Relaxed structures from a DFT study of these cases:
- rutile TiO2 with 1 Ga for Ti and 1 V for Ti in 16 formula units; lowest arrangement found, stress-free
- anatase TiO2 with 1 Ga for Ti and 1 V for Ti in 16 formula units; lowest arrangement found, stress-free
- α-PbO2-type TiO2 with 1 Ga for Ti and 1 V for Ti in 16 formula units; lowest arrangement found, stress-free

They can include metastable forms, forms that only their symmetry keeps from distorting, and reference structures, such as a clean host or a free molecule. Many lattices were held, and may come from another functional. Learned potentials proposed many of the starting structures, and made any amorphous part.

A crystal, started in the rutile structure (GaTi14VO32), loosely relaxed in PBEsol with the lattice free:
{"group": "Cm", "cell": {"a": 11.744, "b": 13.021, "c": 8.744, "beta": 132.13}, "sites": [["Ga", "2a", 0.3728, 0, 0.5001], ["O", "2a", 0.0271, 0, 0.8043], ["O", "2a", 0.029, 0.5, 0.8078], ["O", "2a", 0.2221, 0, 0.1941], ["O", "2a", 0.2274, 0.5, 0.2045], ["O", "2a", 0.2755, 0, 0.8026], ["O", "2a", 0.2772, 0.5, 0.8019], ["O", "2a", 0.4708, 0.5, 0.1943], ["O", "2a", 0.4751, 0, 0.1961], ["O", "4b", 0.0012, 0.3483, 0.0018], ["O", "4b", 0.003, 0.4012, 0.5005], ["O", "4b", 0.0281, 0.2503, 0.3057], ["O", "4b", 0.2233, 0.2501, 0.6966], ["O", "4b", 0.2469, 0.0973, 0.5007], ["O", "4b", 0.2502, 0.1523, 0.9998], ["O", "4b", 0.2508, 0.3483, 0.0018], ["O", "4b", 0.2579, 0.4045, 0.4995], ["O", "4b", 0.2778, 0.2482, 0.3054], ["O", "4b", 0.4731, 0.2485, 0.6964], ["O", "4b", 0.4949, 0.4032, 0.5006], ["O", "4b", 0.4999, 0.3476, 0.9999], ["Ti", "2a", 0.0034, 0, 0.0012], ["Ti", "2a", 0.1064, 0, 0.49], ["Ti", "2a", 0.1121, 0.5, 0.4885], ["Ti", "2a", 0.2424, 0, 0.9957], ["Ti", "2a", 0.2461, 0.5, 0.9841], ["Ti", "2a", 0.487, 0, 0.9839], ["Ti", "4b", 0.1232, 0.2503, 0.002], ["Ti", "4b", 0.2496, 0.2371, 0.5016], ["Ti", "4b", 0.373, 0.25, 0.0017], ["Ti", "4b", 0.4993, 0.2479, 0.5018], ["V", "2a", 0.35, 0.5, 0.4756]]}

A crystal, started in the rutile structure (GaTi14VO32), loosely relaxed in PBEsol with the lattice free:
{"group": "Cm", "cell": {"a": 11.745, "b": 12.996, "c": 8.754, "beta": 132.1}, "sites": [["Ga", "2a", 0.3798, 0, 0.0064], ["O", "2a", 0.0991, 0, 0.1932], ["O", "2a", 0.1026, 0.5, 0.1954], ["O", "2a", 0.1523, 0.5, 0.8023], ["O", "2a", 0.1538, 0, 0.8012], ["O", "2a", 0.3503, 0, 0.2028], ["O", "2a", 0.3536, 0.5, 0.1968], ["O", "2a", 0.4004, 0, 0.7932], ["O", "2a", 0.405, 0.5, 0.802], ["O", "4b", 0.0988, 0.2507, 0.6917], ["O", "4b", 0.1261, 0.3486, 0.9973], ["O", "4b", 0.1267, 0.4028, 0.4979], ["O", "4b", 0.1275, 0.1526, 0.9983], ["O", "4b", 0.1339, 0.0965, 0.4997], ["O", "4b", 0.1549, 0.2508, 0.3032], ["O", "4b", 0.3493, 0.2515, 0.6925], ["O", "4b", 0.3695, 0.0963, 0.5002], ["O", "4b", 0.3765, 0.3474, 0.9978], ["O", "4b", 0.3769, 0.1524, 0.9972], ["O", "4b", 0.3789, 0.4026, 0.4982], ["O", "4b", 0.4049, 0.2497, 0.3037], ["Ti", "2a", 0.0088, 0.5, 0.4965], ["Ti", "2a", 0.0222, 0, 0.5189], ["Ti", "2a", 0.1302, 0, 0.0097], ["Ti", "2a", 0.146, 0.5, 0.0149], ["Ti", "2a", 0.2501, 0.5, 0.4867], ["Ti", "2a", 0.381, 0.5, 0.9943], ["Ti", "4b", 0.0055, 0.252, 0.997], ["Ti", "4b", 0.1294, 0.2475, 0.4968], ["Ti", "4b", 0.2568, 0.2479, 0.9975], ["Ti", "4b", 0.3795, 0.2569, 0.4982], ["V", "2a", 0.2785, 0, 0.5285]]}

A crystal, started in the rutile structure (GaTi14VO32), loosely relaxed in PBEsol with the lattice free:
{"group": "Cm", "cell": {"a": 11.739, "b": 12.99, "c": 8.754, "beta": 132.08}, "sites": [["Ga", "2a", 0.0044, 0, 0.0074], ["O", "2a", 0.0237, 0, 0.801], ["O", "2a", 0.027, 0.5, 0.8041], ["O", "2a", 0.2199, 0.5, 0.1975], ["O", "2a", 0.2284, 0, 0.2024], ["O", "2a", 0.2702, 0.5, 0.7937], ["O", "2a", 0.2741, 0, 0.8027], ["O", "2a", 0.4702, 0.5, 0.196], ["O", "2a", 0.4711, 0, 0.1941], ["O", "4b", 0.0052, 0.4034, 0.5005], ["O", "4b", 0.0258, 0.2493, 0.3042], ["O", "4b", 0.2205, 0.2486, 0.6935], ["O", "4b", 0.2411, 0.4042, 0.501], ["O", "4b", 0.2475, 0.1524, 0.9993], ["O", "4b", 0.2478, 0.3484, 0.998], ["O", "4b", 0.2495, 0.0972, 0.499], ["O", "4b", 0.2759, 0.2505, 0.3046], ["O", "4b", 0.4696, 0.2503, 0.6925], ["O", "4b", 0.4976, 0.1527, 0.9983], ["O", "4b", 0.4976, 0.3475, 0.9981], ["O", "4b", 0.4977, 0.4025, 0.4993], ["Ti", "2a", 0.1202, 0, 0.4875], ["Ti", "2a", 0.2468, 0.5, 0.0161], ["Ti", "2a", 0.2591, 0, 0.0121], ["Ti", "2a", 0.3814, 0, 0.4952], ["Ti", "2a", 0.389, 0.5, 0.5206], ["Ti", "2a", 0.4906, 0, 0.9921], ["Ti", "4b", 0, 0.2504, 0.4995], ["Ti", "4b", 0.1243, 0.2481, 0.9985], ["Ti", "4b", 0.2484, 0.2431, 0.4976], ["Ti", "4b", 0.3753, 0.2521, 0.9981], ["V", "2a", 0.1481, 0.5, 0.5291]]}

A crystal, started in the rutile structure (1 Ga, 32 O, 14 Ti and 1 V atoms), loosely relaxed in PBEsol with the lattice free:
48
Lattice="4.5962 4.5921 5.8748 4.5939 4.5966 -5.8765 -4.5926 4.5931 -5.8783" pbc="T T T"
O 0.889 8.283 -10.301
Ti 2.219 6.911 -7.475
Ti -2.228 6.801 -7.366
O 0.892 8.276 -7.336
Ti 4.559 4.611 -5.858
O -3.204 5.975 -5.89
O -1.389 7.776 -5.883
O 1.383 10.565 -5.887
O 1.406 6.003 -5.799
O 3.162 7.762 -5.776
V 2.171 6.989 -4.564
O 0.886 3.659 -4.395
O -0.926 5.473 -4.396
O 3.68 5.487 -4.42
Ti -2.232 6.808 -4.428
O 0.929 8.236 -4.418
O 5.492 8.29 -4.42
O 3.705 10.08 -4.418
Ti 4.552 4.616 -2.996
O 1.409 5.996 -3.009
O -1.393 7.784 -2.952
O 3.173 7.762 -3.019
Ti 4.581 9.162 -3.027
O 1.385 10.556 -2.951
O -1.418 3.178 -2.941
O 3.189 3.191 -2.944
Ti 0.029 4.607 -2.898
O 5.976 5.977 -2.944
O 5.987 10.584 -2.945
Ti 2.261 6.961 -1.599
O 0.882 3.686 -1.475
O -0.898 5.465 -1.474
O 3.676 5.487 -1.491
Ti 6.812 6.949 -1.489
O 0.883 8.281 -1.499
O 5.496 8.275 -1.499
O 3.692 10.079 -1.496
Ti 4.525 4.643 -0.076
Ti 0.07 4.654 -0.02
O 1.405 5.995 -0.023
O 3.174 7.763 -0.043
O 7.779 7.785 -0.012
Ga 4.571 9.149 -0.01
Ti 2.328 6.937 1.369
Ti 6.82 6.939 1.45
O 3.695 5.475 1.454
Ti 4.525 4.642 2.97
O 3.674 5.496 4.408

A crystal, started in the rutile structure (1 Ga, 32 O, 14 Ti and 1 V atoms), loosely relaxed in PBEsol with the lattice free:
48
Lattice="4.5903 4.5916 5.8717 4.5951 4.5919 -5.8756 -4.5924 4.5939 -5.872" pbc="T T T"
O 0.884 8.281 -10.289
Ti -2.218 6.827 -7.35
Ti 2.264 6.988 -7.287
O 0.885 8.291 -7.334
O -1.388 7.787 -5.884
Ti 4.572 9.171 -5.896
Ti 4.564 4.638 -5.847
O 1.43 6.031 -5.794
O 3.178 7.786 -5.848
O 0.899 3.682 -4.393
O -0.921 5.493 -4.394
O 3.688 5.493 -4.419
Ti -2.227 6.825 -4.413
V 2.083 6.932 -4.35
O 0.92 8.25 -4.417
O 5.492 8.303 -4.424
O 3.705 10.09 -4.422
O 1.397 6.015 -3.058
Ti 4.566 4.631 -2.988
O 3.161 7.761 -3.035
Ti 4.598 9.185 -3.021
O -1.426 3.176 -2.94
O 3.193 3.198 -2.946
Ti -0.079 4.51 -2.897
O 5.977 5.986 -2.949
O 5.985 10.587 -2.927
O 0.89 3.704 -1.49
O -0.894 5.488 -1.493
O 3.671 5.504 -1.495
Ti 6.825 6.967 -1.482
O 0.888 8.293 -1.502
O 5.483 8.277 -1.498
O 3.68 10.078 -1.498
Ti 2.322 7.033 -1.424
Ti 4.525 4.674 -0.063
O 1.389 1.396 -0.016
O 1.401 6.012 -0.045
O 5.972 5.982 -0.012
O 3.17 7.782 -0.003
O 7.776 7.793 -0.018
Ga 4.588 9.183 -0.004
O 3.681 5.478 1.455
Ti 2.199 6.833 1.473
Ti 6.822 6.955 1.458
O 3.194 3.206 2.922
O 5.973 5.976 2.917
Ti 4.528 4.665 2.985
O 3.672 5.502 4.406

A crystal, started in the rutile structure (GaTi14VO32), relaxed in PBEsol with the lattice free:
{"group": "Cm", "cell": {"a": 11.749, "b": 13.029, "c": 8.741, "beta": 132.17}, "sites": [["Ga", "2a", 0.0061, 0.5, 0.5019], ["O", "2a", 0.0964, 0, 0.1916], ["O", "2a", 0.0981, 0.5, 0.1954], ["O", "2a", 0.1486, 0, 0.8012], ["O", "2a", 0.1542, 0.5, 0.8059], ["O", "2a", 0.347, 0.5, 0.1956], ["O", "2a", 0.3477, 0, 0.1938], ["O", "2a", 0.3968, 0.5, 0.7938], ["O", "2a", 0.4015, 0, 0.8027], ["O", "4b", 0.096, 0.2502, 0.6918], ["O", "4b", 0.1233, 0.1518, 0.9964], ["O", "4b", 0.1239, 0.0965, 0.4983], ["O", "4b", 0.1246, 0.3476, 0.9984], ["O", "4b", 0.1308, 0.4034, 0.4969], ["O", "4b", 0.1515, 0.2488, 0.3017], ["O", "4b", 0.3471, 0.2489, 0.6933], ["O", "4b", 0.3654, 0.4039, 0.498], ["O", "4b", 0.3739, 0.1522, 0.9979], ["O", "4b", 0.3742, 0.3481, 0.9975], ["O", "4b", 0.3743, 0.0973, 0.4981], ["O", "4b", 0.4015, 0.2497, 0.3026], ["Ti", "2a", 0.0133, 0, 0.5077], ["Ti", "2a", 0.1225, 0.5, 0.9949], ["Ti", "2a", 0.1352, 0, 0.0096], ["Ti", "2a", 0.2475, 0, 0.4962], ["Ti", "2a", 0.3723, 0.5, 0.0041], ["Ti", "2a", 0.3852, 0, 0.0097], ["Ti", "4b", 0.0011, 0.2498, 0.9965], ["Ti", "4b", 0.1253, 0.2612, 0.4968], ["Ti", "4b", 0.2513, 0.2498, 0.9968], ["Ti", "4b", 0.3744, 0.2391, 0.4968], ["V", "2a", 0.274, 0.5, 0.5197]]}

A crystal, started in the rutile structure (GaTi14VO32), relaxed in r2SCAN+rVV10 with the lattice free:
{"group": "Cm", "cell": {"a": 11.791, "b": 12.996, "c": 8.746, "beta": 132.34}, "sites": [["Ga", "2a", 0.0067, 0.5, 0.5025], ["O", "2a", 0.0967, 0, 0.1917], ["O", "2a", 0.0986, 0.5, 0.1959], ["O", "2a", 0.1493, 0, 0.8016], ["O", "2a", 0.154, 0.5, 0.8054], ["O", "2a", 0.3474, 0.5, 0.1957], ["O", "2a", 0.3483, 0, 0.1948], ["O", "2a", 0.3967, 0.5, 0.793], ["O", "2a", 0.4018, 0, 0.8028], ["O", "4b", 0.0961, 0.25, 0.6919], ["O", "4b", 0.1235, 0.1517, 0.9963], ["O", "4b", 0.1243, 0.0967, 0.4983], ["O", "4b", 0.1246, 0.3476, 0.9982], ["O", "4b", 0.1306, 0.4032, 0.497], ["O", "4b", 0.1515, 0.2486, 0.3014], ["O", "4b", 0.3473, 0.2488, 0.6934], ["O", "4b", 0.3657, 0.4041, 0.498], ["O", "4b", 0.374, 0.3482, 0.9969], ["O", "4b", 0.3743, 0.1522, 0.9983], ["O", "4b", 0.375, 0.0973, 0.4982], ["O", "4b", 0.4014, 0.2499, 0.3023], ["Ti", "2a", 0.0135, 0, 0.5076], ["Ti", "2a", 0.1224, 0.5, 0.995], ["Ti", "2a", 0.1356, 0, 0.0104], ["Ti", "2a", 0.2484, 0, 0.4968], ["Ti", "2a", 0.3719, 0.5, 0.0035], ["Ti", "2a", 0.3851, 0, 0.0103], ["Ti", "4b", 0.125, 0.2606, 0.4966], ["Ti", "4b", 0.2496, 0.2498, 0.9966], ["Ti", "4b", 0.3742, 0.2393, 0.4967], ["Ti", "4b", 0.4996, 0.2502, 0.9964], ["V", "2a", 0.2735, 0.5, 0.519]]}

A crystal, started in the rutile structure (GaTi14VO32), relaxed in LDA with the lattice free:
{"group": "Cm", "cell": {"a": 11.663, "b": 12.9, "c": 8.669, "beta": 132.24}, "sites": [["Ga", "2a", 0.006, 0.5, 0.5014], ["O", "2a", 0.0969, 0, 0.1925], ["O", "2a", 0.0994, 0.5, 0.1976], ["O", "2a", 0.1493, 0, 0.8015], ["O", "2a", 0.1537, 0.5, 0.8048], ["O", "2a", 0.3474, 0.5, 0.1962], ["O", "2a", 0.3485, 0, 0.195], ["O", "2a", 0.3971, 0.5, 0.7942], ["O", "2a", 0.4017, 0, 0.8028], ["O", "4b", 0.0965, 0.25, 0.6924], ["O", "4b", 0.1234, 0.1516, 0.9962], ["O", "4b", 0.1241, 0.0971, 0.4983], ["O", "4b", 0.1249, 0.3478, 0.9986], ["O", "4b", 0.1315, 0.4032, 0.4972], ["O", "4b", 0.1515, 0.2489, 0.3012], ["O", "4b", 0.3476, 0.2489, 0.6938], ["O", "4b", 0.366, 0.4036, 0.4979], ["O", "4b", 0.374, 0.152, 0.9978], ["O", "4b", 0.3743, 0.3483, 0.9975], ["O", "4b", 0.3747, 0.0976, 0.4982], ["O", "4b", 0.4015, 0.2498, 0.3021], ["Ti", "2a", 0.0117, 0, 0.5058], ["Ti", "2a", 0.1233, 0.5, 0.9957], ["Ti", "2a", 0.1341, 0, 0.0089], ["Ti", "2a", 0.2489, 0, 0.4975], ["Ti", "2a", 0.3724, 0.5, 0.0018], ["Ti", "2a", 0.3839, 0, 0.009], ["Ti", "4b", 0.1253, 0.2597, 0.4971], ["Ti", "4b", 0.2498, 0.2498, 0.9972], ["Ti", "4b", 0.3745, 0.2401, 0.497], ["Ti", "4b", 0.4997, 0.2501, 0.9969], ["V", "2a", 0.2709, 0.5, 0.5158]]}

A crystal, started in the columbite structure (1 Ga, 32 O, 14 Ti and 1 V atoms), loosely relaxed in PBEsol with the lattice free:
48
Lattice="4.5387 5.5109 -0.0027 4.5145 -5.4909 -0.004 0.0072 -0.0012 -9.7402" pbc="T T T"
O 3.538 -0.643 -9.427
O 8.009 -0.65 -9.351
O 3.302 -3.425 -9.339
O 3.281 2.111 -9.348
Ti 4.57 -4.543 -8.522
Ga 2.263 -1.866 -8.521
Ti 6.822 -1.78 -8.477
Ti 4.522 0.977 -8.498
O 5.759 -3.372 -7.701
O 1.025 -0.63 -7.689
O 5.55 -0.64 -7.714
O 5.738 2.099 -7.675
O 3.3 -2.097 -6.885
O 3.489 0.651 -6.907
O 8.029 0.667 -6.899
O 3.308 3.417 -6.904
Ti 4.495 -0.968 -6.101
Ti 6.806 1.796 -6.082
Ti 4.578 4.595 -6.131
Ti 2.267 1.807 -6.046
O 5.759 -2.086 -5.259
O 1.047 0.655 -5.25
O 5.769 3.427 -5.251
O 5.581 0.665 -5.24
O 3.296 -3.379 -4.455
O 3.498 -0.638 -4.457
O 8.016 -0.625 -4.46
O 3.314 2.109 -4.457
Ti 2.241 -1.777 -3.689
Ti 4.508 -4.537 -3.629
Ti 6.787 -1.74 -3.646
Ti 4.57 0.972 -3.642
O 5.751 -3.396 -2.833
O 1.049 -0.654 -2.819
O 5.545 -0.634 -2.766
O 5.791 2.128 -2.811
O 3.39 -2.035 -1.992
O 3.507 0.641 -2.029
O 8.025 0.675 -2.035
O 3.296 3.397 -2.022
Ti 2.29 1.768 -1.252
V 4.48 -0.993 -1.156
Ti 6.768 1.75 -1.166
Ti 4.553 4.524 -1.194
O 5.675 -2.042 -0.438
O 1.048 0.645 -0.391
O 5.547 0.636 -0.395
O 5.778 3.398 -0.429

A crystal, started in the columbite structure (1 Ga, 32 O, 14 Ti and 1 V atoms), loosely relaxed in PBEsol with the lattice free:
48
Lattice="4.5265 5.5004 0.0026 4.5258 -5.4999 0.0017 -0.0047 -0.0009 -9.7432" pbc="T T T"
O 3.307 2.098 -9.387
O 3.323 -3.376 -9.302
O 3.515 -0.638 -9.297
O 8.089 -0.587 -9.317
Ti 2.268 -1.757 -8.491
Ga 6.828 -1.813 -8.476
Ti 4.501 -4.528 -8.437
Ti 4.6 0.935 -8.441
O 5.775 -3.385 -7.651
O 1.064 -0.615 -7.654
O 5.78 2.135 -7.655
O 5.568 -0.585 -7.645
O 3.323 -2.074 -6.857
O 3.518 0.679 -6.858
O 8.039 0.686 -6.854
O 3.333 3.43 -6.846
Ti 4.568 -0.93 -6.073
Ti 2.271 1.822 -6.052
Ti 6.83 1.877 -6.018
Ti 4.528 4.548 -6.038
O 5.769 -2.07 -5.197
O 1.06 0.691 -5.206
O 5.591 0.697 -5.207
O 5.783 3.429 -5.212
O 3.33 -3.371 -4.416
O 3.517 -0.6 -4.412
O 8.033 -0.612 -4.411
O 3.315 2.138 -4.413
Ti 4.574 0.997 -3.657
Ti 4.582 -4.506 -3.587
Ti 6.803 -1.751 -3.599
Ti 2.3 -1.732 -3.586
O 1.056 -0.615 -2.792
O 5.566 -0.608 -2.771
O 5.771 2.122 -2.774
O 5.802 -3.371 -2.705
O 3.326 -2.067 -1.99
O 3.432 0.737 -1.953
O 8.057 0.68 -1.978
O 3.318 3.41 -1.986
Ti 6.812 1.827 -1.171
Ti 4.49 4.545 -1.161
Ti 4.606 -0.985 -1.122
V 2.32 1.766 -1.132
O 5.802 -2.094 -0.369
O 1.149 0.724 -0.392
O 5.572 0.665 -0.362
O 5.785 3.429 -0.349

A crystal, started in the columbite structure (1 Ga, 32 O, 14 Ti and 1 V atoms), loosely relaxed in PBEsol with the lattice free:
48
Lattice="4.5284 5.497 0.0055 4.5257 -5.4948 0.0064 -0.0128 0.0008 -9.7434" pbc="T T T"
O 3.25 -3.373 -9.337
O 7.987 -0.65 -9.342
O 3.479 -0.634 -9.336
O 3.297 2.089 -9.34
Ti 2.259 -1.803 -8.55
Ga 4.522 -4.597 -8.534
Ti 6.768 -1.805 -8.489
Ti 4.506 0.952 -8.516
O 5.754 -3.381 -7.679
O 1.01 -0.654 -7.684
O 5.542 -0.652 -7.699
O 5.759 2.084 -7.61
O 3.274 -2.126 -6.9
O 3.506 0.636 -6.885
O 3.291 3.401 -6.905
O 7.919 0.699 -6.844
Ti 4.472 -1 -6.11
V 6.783 1.734 -6.088
Ti 2.209 1.796 -6.132
Ti 4.572 4.482 -6.06
O 5.744 -2.092 -5.256
O 1.006 0.635 -5.285
O 5.645 0.702 -5.298
O 5.769 3.374 -5.26
O 3.273 -3.41 -4.545
O 8.019 -0.658 -4.466
O 3.508 -0.644 -4.481
O 3.299 2.093 -4.472
Ti 4.52 -4.541 -3.652
Ti 6.793 -1.797 -3.661
Ti 2.268 -1.789 -3.625
Ti 4.49 0.988 -3.596
O 5.741 -3.404 -2.834
O 1.034 -0.64 -2.845
O 5.559 -0.641 -2.835
O 5.767 2.109 -2.838
O 3.311 -2.098 -2.05
O 8.013 0.648 -2.041
O 3.493 0.659 -2.038
O 3.299 3.405 -2.045
Ti 4.555 -0.952 -1.214
Ti 2.218 1.787 -1.19
Ti 6.825 1.792 -1.164
Ti 4.497 4.53 -1.21
O 5.754 -2.109 -0.395
O 1.042 0.644 -0.428
O 5.558 0.64 -0.385
O 5.75 3.391 -0.382

A crystal, started in the columbite structure (1 Ga, 32 O, 14 Ti and 1 V atoms), loosely relaxed in PBEsol with the lattice free:
48
Lattice="4.5256 5.4948 0.0116 4.5314 -5.4996 0.005 -0.0179 -0.0059 -9.7384" pbc="T T T"
O 3.286 -3.386 -9.326
O 3.475 -0.628 -9.328
O 8.015 -0.627 -9.319
O 3.29 2.104 -9.33
Ti 4.565 -4.531 -8.572
Ti 2.28 -1.773 -8.47
Ti 6.774 -1.752 -8.472
Ti 4.497 0.972 -8.496
O 5.74 -3.388 -7.686
O 1 -0.618 -7.684
O 5.549 -0.646 -7.705
O 5.767 2.098 -7.617
O 3.238 -2.136 -6.896
O 3.487 0.67 -6.891
O 3.301 3.42 -6.902
O 7.933 0.701 -6.845
Ga 4.496 -0.931 -6.096
Ti 2.237 1.82 -6.068
V 6.819 1.781 -6.097
Ti 4.553 4.513 -6.033
O 1.01 0.656 -5.271
O 5.668 0.755 -5.279
O 5.778 -2.099 -5.245
O 5.754 3.409 -5.236
O 3.287 -3.377 -4.537
O 3.521 -0.617 -4.45
O 3.305 2.111 -4.464
O 8.025 -0.63 -4.443
Ti 6.746 -1.775 -3.688
Ti 2.303 -1.741 -3.655
Ti 4.514 -4.527 -3.635
Ti 4.515 0.993 -3.608
O 5.754 -3.385 -2.816
O 1.044 -0.618 -2.829
O 5.572 -0.616 -2.821
O 5.773 2.115 -2.82
O 3.318 -2.076 -2.04
O 3.503 0.681 -2.031
O 8.026 0.67 -2.018
O 3.305 3.41 -2.022
Ti 4.549 -0.945 -1.197
Ti 6.786 1.818 -1.189
Ti 2.288 1.861 -1.22
Ti 4.53 4.531 -1.208
O 5.765 -2.079 -0.386
O 1.048 0.682 -0.391
O 5.57 0.664 -0.372
O 5.757 3.407 -0.37

A crystal, started in the columbite structure (GaTi14VO32), loosely relaxed in PBEsol with the lattice free:
{"group": "C2", "cell": {"a": 9.061, "b": 10.999, "c": 9.737, "beta": 90.01}, "sites": [["Ga", "2a", 0, 0.0827, 0], ["O", "4c", 0.1119, 0.5597, 0.1578], ["O", "4c", 0.112, 0.4437, 0.9158], ["O", "4c", 0.1125, 0.5592, 0.6669], ["O", "4c", 0.1142, 0.9418, 0.4157], ["O", "4c", 0.115, 0.0596, 0.6662], ["O", "4c", 0.1157, 0.4414, 0.4147], ["O", "4c", 0.116, 0.0602, 0.1672], ["O", "4c", 0.1162, 0.9393, 0.9147], ["O", "4c", 0.1252, 0.6859, 0.9194], ["O", "4c", 0.1345, 0.3091, 0.6657], ["O", "4c", 0.1354, 0.19, 0.4156], ["O", "4c", 0.1357, 0.8091, 0.6657], ["O", "4c", 0.1361, 0.692, 0.4158], ["O", "4c", 0.1364, 0.8102, 0.1669], ["O", "4c", 0.1383, 0.3082, 0.1651], ["O", "4c", 0.1405, 0.1939, 0.9166], ["Ti", "2b", 0, 0.0848, 0.5], ["Ti", "2b", 0, 0.5898, 0.5], ["Ti", "4c", 0.0031, 0.4128, 0.2521], ["Ti", "4c", 0.0034, 0.9121, 0.7527], ["Ti", "4c", 0.2438, 0.34, 0.995], ["Ti", "4c", 0.2445, 0.161, 0.2529], ["Ti", "4c", 0.246, 0.1643, 0.7547], ["Ti", "4c", 0.2469, 0.8371, 0.4981], ["V", "2a", 0, 0.5918, 0]]}

A crystal, started in the columbite structure (GaTi14VO32), relaxed in PBEsol with the lattice free:
{"group": "C2", "cell": {"a": 9.055, "b": 10.996, "c": 9.747, "beta": 90.07}, "sites": [["Ga", "2b", 0, 0.9211, 0.5], ["O", "4c", 0.1119, 0.4405, 0.1577], ["O", "4c", 0.1125, 0.4421, 0.667], ["O", "4c", 0.113, 0.5576, 0.916], ["O", "4c", 0.1146, 0.0593, 0.9159], ["O", "4c", 0.115, 0.5587, 0.4145], ["O", "4c", 0.1152, 0.9405, 0.1648], ["O", "4c", 0.1158, 0.9414, 0.6692], ["O", "4c", 0.1159, 0.0605, 0.4143], ["O", "4c", 0.1257, 0.3135, 0.921], ["O", "4c", 0.135, 0.6925, 0.6668], ["O", "4c", 0.1352, 0.3095, 0.4147], ["O", "4c", 0.136, 0.1922, 0.6667], ["O", "4c", 0.1362, 0.1895, 0.1654], ["O", "4c", 0.1373, 0.8088, 0.415], ["O", "4c", 0.1377, 0.8086, 0.9178], ["O", "4c", 0.1381, 0.6914, 0.1641], ["Ti", "2a", 0, 0.9125, 0], ["Ti", "2b", 0, 0.4129, 0.5], ["Ti", "4c", 0.0002, 0.0883, 0.7514], ["Ti", "4c", 0.001, 0.5875, 0.2512], ["Ti", "4c", 0.2427, 0.8366, 0.2591], ["Ti", "4c", 0.2465, 0.6594, 0.9964], ["Ti", "4c", 0.2474, 0.8389, 0.7487], ["Ti", "4c", 0.2494, 0.1639, 0.4993], ["V", "2a", 0, 0.4069, 0]]}

A crystal, started in the columbite structure (GaTi14VO32), loosely relaxed in r2SCAN+rVV10 with the lattice free:
{"group": "C2", "cell": {"a": 9.047, "b": 10.996, "c": 9.755, "beta": 90.04}, "sites": [["Ga", "2b", 0, 0.9207, 0.5], ["O", "4c", 0.1121, 0.4409, 0.1575], ["O", "4c", 0.1131, 0.4424, 0.6665], ["O", "4c", 0.1135, 0.5574, 0.9159], ["O", "4c", 0.1149, 0.0591, 0.9156], ["O", "4c", 0.1153, 0.5583, 0.4141], ["O", "4c", 0.1155, 0.941, 0.1645], ["O", "4c", 0.116, 0.9417, 0.6685], ["O", "4c", 0.1161, 0.0598, 0.4146], ["O", "4c", 0.1252, 0.3133, 0.9208], ["O", "4c", 0.1346, 0.6927, 0.6667], ["O", "4c", 0.1349, 0.3091, 0.4145], ["O", "4c", 0.1355, 0.1927, 0.6663], ["O", "4c", 0.1358, 0.1899, 0.1654], ["O", "4c", 0.1365, 0.8086, 0.4149], ["O", "4c", 0.1372, 0.8083, 0.9174], ["O", "4c", 0.1378, 0.692, 0.164], ["Ti", "2a", 0, 0.9125, 0], ["Ti", "2b", 0, 0.4128, 0.5], ["Ti", "4c", 0.0001, 0.0882, 0.7509], ["Ti", "4c", 0.001, 0.5876, 0.2508], ["Ti", "4c", 0.2425, 0.8369, 0.2594], ["Ti", "4c", 0.2468, 0.6592, 0.9964], ["Ti", "4c", 0.2471, 0.839, 0.7486], ["Ti", "4c", 0.2495, 0.1636, 0.4992], ["V", "2a", 0, 0.4066, 0]]}

A crystal, started in the columbite structure (GaTi14VO32), loosely relaxed in LDA with the lattice free:
{"group": "C2", "cell": {"a": 8.983, "b": 10.887, "c": 9.676, "beta": 90.04}, "sites": [["Ga", "2b", 0, 0.9208, 0.5], ["O", "4c", 0.1118, 0.4405, 0.1577], ["O", "4c", 0.1125, 0.4422, 0.6673], ["O", "4c", 0.1128, 0.557, 0.9165], ["O", "4c", 0.1145, 0.0592, 0.9158], ["O", "4c", 0.1149, 0.5582, 0.4144], ["O", "4c", 0.1154, 0.9416, 0.669], ["O", "4c", 0.1154, 0.941, 0.1647], ["O", "4c", 0.1161, 0.0601, 0.4145], ["O", "4c", 0.1265, 0.3132, 0.9207], ["O", "4c", 0.1351, 0.6927, 0.6671], ["O", "4c", 0.1352, 0.3092, 0.4148], ["O", "4c", 0.1362, 0.1925, 0.6668], ["O", "4c", 0.1363, 0.1901, 0.1656], ["O", "4c", 0.1369, 0.8085, 0.4154], ["O", "4c", 0.1377, 0.8085, 0.9178], ["O", "4c", 0.1381, 0.6917, 0.1642], ["Ti", "2a", 0, 0.9133, 0], ["Ti", "2b", 0, 0.4136, 0.5], ["Ti", "4c", 0.0001, 0.0876, 0.2492], ["Ti", "4c", 0.0008, 0.587, 0.2509], ["Ti", "4c", 0.243, 0.8361, 0.2585], ["Ti", "4c", 0.247, 0.6602, 0.9966], ["Ti", "4c", 0.2476, 0.8384, 0.7486], ["Ti", "4c", 0.2497, 0.1645, 0.4995], ["V", "2a", 0, 0.4077, 0]]}
